First-principles data

low-density amorphous InGaZnO₄ (5.24 g/cm³), Ga atom (bonded to 5 O at 1.84 to 2.13 Å), defect-free, melt-quenched sample 2 | DFT-r2SCAN (remark: such values missed their lab check; a learned potential made the glass) | quadrupole coupling C_Q of ⁷¹Ga -19.5 MHz | field-gradient asymmetry η 0.33